Simulation summary

When Mg14SiBi (P-6m2) is calculated with r2SCAN meta-GGA, the unscreened free-electron (Drude) plasma energy is 4.84 eV, the lowest unscreened intraband plasma energy over electric-field directions is 4.38 eV, the lowest plasmon excitation energy is 11.62 eV, the plasmonic figure of merit −ε′/ε″ at 633 nm is 1.3, the α_s (opaque sample) is 19 % and the visible light transmittance of a 10 nm film is 16 %.

When Ir5La2Ge4 (Fmmm) is calculated with r2SCAN meta-GGA, the unscreened free-electron (Drude) plasma energy is 3.63 eV, the lowest unscreened intraband plasma energy over electric-field directions is 2.39 eV, the lowest plasmon excitation energy is 15.77 eV, the α_s (opaque sample) is 46 %, the visible light transmittance of a 10 nm film is 30 % and the hyperbolic bandwidth is 0.31 eV.

We ran r2SCAN meta-GGA on Zn2Sr (P6/mmm) and found that its unscreened free-electron (Drude) plasma energy is 6.01 eV, its lowest unscreened intraband plasma energy over electric-field directions is 5.45 eV, its lowest plasmon excitation energy is 10.33 eV, its plasmonic figure of merit −ε′/ε″ at 633 nm is 1.8, its α_s (opaque sample) is 27 % and its visible light transmittance of a 10 nm film is 51 %.

When GaInPd2Ba (P4/nmm) is calculated with r2SCAN meta-GGA, the unscreened free-electron (Drude) plasma energy is 4.06 eV, the lowest unscreened intraband plasma energy over electric-field directions is 2.78 eV, the lowest plasmon excitation energy is 10.36 eV, the plasmonic figure of merit −ε′/ε″ at 633 nm is 0.86, the α_s (opaque sample) is 34 % and the visible light transmittance of a 10 nm film is 41 %.

We ran r2SCAN meta-GGA on EuPdTl2 (Cmcm) and found that its unscreened free-electron (Drude) plasma energy is 4.21 eV, its lowest unscreened intraband plasma energy over electric-field directions is 4.10 eV, its lowest plasmon excitation energy is 10.53 eV, its plasmonic figure of merit −ε′/ε″ at 633 nm is 0.15, its α_s (opaque sample) is 37 % and its visible light transmittance of a 10 nm film is 25 %.

We ran r2SCAN meta-GGA on Cr2USi2 (I4/mmm) and found that its unscreened free-electron (Drude) plasma energy is 2.02 eV, its lowest unscreened intraband plasma energy over electric-field directions is 1.68 eV, its lowest plasmon excitation energy is 16.98 eV, its α_s (opaque sample) is 49 %, its visible light transmittance of a 10 nm film is 22 % and its hyperbolic bandwidth is 0.00 eV.

When YbKS2 (R-3m) is calculated with r2SCAN meta-GGA, the unscreened free-electron (Drude) plasma energy is 0.71 eV, the lowest plasmon excitation energy is 12.75 eV, the α_s (opaque sample) is 85 %, the visible light transmittance of a 10 nm film is 91 % and the average interband dielectric loss factor ε″ over the 800–2500 nm band is 2.2.

When Ba2Au3InGa4 (P-4m2) is calculated with r2SCAN meta-GGA, the unscreened free-electron (Drude) plasma energy is 4.49 eV, the lowest unscreened intraband plasma energy over electric-field directions is 3.40 eV, the lowest plasmon excitation energy is 11.05 eV, the plasmonic figure of merit −ε′/ε″ at 633 nm is 0.29, the α_s (opaque sample) is 38 % and the visible light transmittance of a 10 nm film is 28 %.

When YNi2Zn9 (I41/amd) is calculated with r2SCAN meta-GGA, the unscreened free-electron (Drude) plasma energy is 3.19 eV, the lowest unscreened intraband plasma energy over electric-field directions is 2.99 eV, the lowest plasmon excitation energy is 12.96 eV, the plasmonic figure of merit −ε′/ε″ at 633 nm is 0.26, the α_s (opaque sample) is 35 % and the visible light transmittance of a 10 nm film is 22 %.

When CdPdCa (Pnma) is calculated with r2SCAN meta-GGA, the unscreened free-electron (Drude) plasma energy is 4.75 eV, the lowest unscreened intraband plasma energy over electric-field directions is 4.53 eV, the lowest plasmon excitation energy is 7.73 eV, the plasmonic figure of merit −ε′/ε″ at 633 nm is 0.78, the α_s (opaque sample) is 33 % and the visible light transmittance of a 10 nm film is 37 %.

We ran r2SCAN meta-GGA on AlCo8 (I4/mmm) and found that its unscreened free-electron (Drude) plasma energy is 5.43 eV, its lowest unscreened intraband plasma energy over electric-field directions is 5.08 eV, its lowest plasmon excitation energy is 12.95 eV, its plasmonic figure of merit −ε′/ε″ at 633 nm is 0.45, its α_s (opaque sample) is 31 % and its visible light transmittance of a 10 nm film is 21 %.

We ran r2SCAN meta-GGA on Pt6FeV (P4/mmm) and found that its unscreened free-electron (Drude) plasma energy is 4.07 eV, its lowest unscreened intraband plasma energy over electric-field directions is 3.19 eV, its plasmonic figure of merit −ε′/ε″ at 633 nm is 0.32, its α_s (opaque sample) is 33 %, its visible light transmittance of a 10 nm film is 12 % and its hyperbolic bandwidth is 0.00 eV.